Calculated properties

With HSE06, we obtain for Au substituting for Hg in Cu2HgSnS4 (I-42m) (1 in 4) (remark: doubtful: it includes the strain energy of another functional's geometry) a ΔE<sub>sub</sub> of 1.25 eV.
With r²SCAN+rVV10, we obtain for an As-on-Se substitution (As<sub>Se</sub>) in ordered ZnS<sub>0.5</sub>Se<sub>0.25</sub>Te<sub>0.25</sub> (I-4, tetragonal) (1 out of 5) a ΔE<sub>sub</sub> of 2.14 eV.
Calculations on a Si-on-Ga substitution (Si<sub>Ga</sub>) (site 2 of 3) in Sr<sub>2</sub>AgGa<sub>4</sub>Ge<sub>3</sub> (C222, orthorhombic) (1 out of 12) with LDA (remark: doubtful: it includes the strain energy of another functional's geometry) yield a ΔE<sub>sub</sub> of 0.56 eV.
With PET-OMat-S (machine-learned potential), we obtain for an Y-on-Nb substitution (Y<sub>Nb</sub>) (6-fold site) in Nb<sub>3</sub>B<sub>2</sub> (P4/mbm, tetragonal) (1 out of 18) a ΔE<sub>sub</sub> of 2.20 eV.
Calculations on Pb substituting for Ta in TaW7 (P4/mmm) (1 in 4) with PET-OMAD-S (machine-learned potential) yield a ΔE<sub>sub</sub> of 3.86 eV.
With PET-OMAD-S (machine-learned potential), we obtain for a Te-on-P substitution (Te<sub>P</sub>) (9-fold site) in Ca<sub>2</sub>Ni<sub>12</sub>P<sub>7</sub> (P-6, hexagonal) (1 out of 14) a ΔE<sub>sub</sub> of 1.81 eV.
Calculations on a Ca-on-Lu substitution (Ca<sub>Lu</sub>) in LuCuSi (P6<sub>3</sub>/mmc, hexagonal) (1 out of 8) with PBEsol yield a ΔE<sub>sub</sub> of 0.77 eV.
Calculations on Te substituting for I in NpOI (P4/nmm) (1 in 8) with rVV10 yield a ΔE<sub>sub</sub> of 0.44 eV.
With r2SCAN, we obtain for Mn substituting for V (site 1 of 5) in V11Ru (C2/m) (1 in 22) a ΔE<sub>sub</sub> of -0.21 eV.
Calculations on Cl substituting for Te in Cu2CdSiS2Te2 (C2) (1 in 8) with HSE06 (remark: doubtful: it includes the strain energy of another functional's geometry) yield a ΔE<sub>sub</sub> of 0.68 eV.
Calculations on a Pb-on-Ag substitution (Pb<sub>Ag</sub>) (site 1 of 5) in Au<sub>3</sub>Ag<sub>12</sub>Cu (P4/mmm, tetragonal) (1 out of 24) with PET-OMat-S (machine-learned potential) yield a ΔE<sub>sub</sub> of 0.36 eV.
With PBEsol, we obtain for O substituting for N in MgCoNi2N (P2/m) (1 in 6) a ΔE<sub>sub</sub> of -0.21 eV.
With r²SCAN+rVV10, we obtain for a Mn-on-Cr substitution (Mn<sub>Cr</sub>) in chromium nitride (CrN) (I4/mmm, tetragonal) (1 out of 16) a ΔE<sub>sub</sub> of 0.64 eV.
With r2SCAN, we obtain for Au substituting for Pd in Pt5Pd3 (R-3m) (1 in 12) a ΔE<sub>sub</sub> of 0.20 eV.
With r²SCAN+D3(BJ), we obtain for S substituting for Se in Sr3SeTe2 (C2/m) (1 in 5) (remark: doubtful: it includes the strain energy of another functional's geometry) a ΔE<sub>sub</sub> of -0.10 eV.
Calculations on a Ga-on-Hg substitution (Ga<sub>Hg</sub>) (site 2 of 2) in ordered Cd<sub>0.2</sub>Hg<sub>0.8</sub>Te (Cm, monoclinic) (1 out of 12) with PBEsol (remark: doubtful) yield a ΔE<sub>sub</sub> of 0.17 eV.